crystal	space group	theory	lowest zone-center optical phonon frequency (negative if imaginary) [cm^-1]
Hf3MoN3	R3m	PET-MAD-S 1.6 (machine-learned potential)	64.66